Computed values

When the lithium phosphide LiP₄ in C2/m is calculated with r2SCAN, the crystal density is 2.20 g/cc, the decomposition energy (negative if stable) is 89 meV atom⁻¹ and the cohesive energy Ec is 3.25 eV per atom.
We ran r2SCAN+rVV10 on iron gallium telluride in P6₃/mmc and found that its crystal density is 6.90 g/cc, its decomposition energy (negative if stable) is 78 meV atom⁻¹, its cohesive energy Ec is 3.90 eV per atom and its DOS(EF) is 0.59 per eV per atom.
We ran r2SCAN on strontium metatantalate in P4/mmm and found that its crystal density is 7.35 g/cc and its cohesive energy Ec is 7.13 eV per atom.
We ran r2SCAN on SrRb₂Sb₂O₇ in I4/mmm and found that its crystal density is 5.71 g/cc, its decomposition energy (negative if stable) is 9 meV atom⁻¹ and its cohesive energy Ec is 4.34 eV per atom.
When PdSe₆Br₂ in P1̄ is calculated with optB86b-vdW, the crystal density is 5.21 g/cc and the decomposition energy (negative if stable) is 26 meV atom⁻¹.
We ran optB86b-vdW on strontium hydride fluoride in Pnma and found that its crystal density is 3.91 g/cc and its decomposition energy (negative if stable) is 20 meV atom⁻¹.
We ran r2SCAN on the lead aluminum oxide Pb₄Al₂O₇ in P3̄m1 and found that its crystal density is 8.00 g/cc, its decomposition energy (negative if stable) is 61 meV atom⁻¹ and its cohesive energy Ec is 4.93 eV per atom.
When KICl2 in R-3m is calculated with r2SCAN, the crystal density is 2.36 g/cc, the decomposition energy (negative if stable) is 27 meV atom⁻¹ and the cohesive energy Ec is 2.41 eV per atom.
When indium(III) arsenate in Cmcm is calculated with PBE, the crystal density is 5.10 g/cc, the decomposition energy (negative if stable) is -69 meV atom⁻¹ and the cohesive energy Ec is 4.33 eV per atom.
When the potassium copper sulfide KCuS₂ in C2/c is calculated with r2SCAN, the crystal density is 2.56 g/cc and the decomposition energy (negative if stable) is 155 meV atom⁻¹.
We ran r2SCAN on fluorite-type Ga₂Pt in Fm3̄m and found that its crystal density is 10.61 g/cc, its decomposition energy (negative if stable) is -44 meV atom⁻¹ and its DOS(EF) is 0.36 per eV per atom.
We ran r2SCAN on Y₄SiBi₃ in I4/mmm and found that its crystal density is 6.98 g/cc, its decomposition energy (negative if stable) is 126 meV atom⁻¹ and its DOS(EF) is 0.32 per eV per atom.
We ran r2SCAN on intermetallic LiMgPt in P6̄m2 and found that its crystal density is 8.54 g/cc, its cohesive energy Ec is 3.59 eV per atom and its DOS(EF) is 0.306 per eV per atom.
When intermetallic ScTaOs₂ in Fm3̄m is calculated with PBEsol, the crystal density is 15.97 g/cc and the DOS(EF) is 0.11 per eV per atom.
When PbLi₂SiO₄ in Pmn2₁ is calculated with r2SCAN, the crystal density is 5.52 g/cc and the cohesive energy Ec is 5.09 eV per atom.
When intermetallic NiCuBe₂ in P4/mmm is calculated with r2SCAN, the crystal density is 6.37 g/cc, the cohesive energy Ec is 4.31 eV per atom and the DOS(EF) is 0.31 per eV per atom.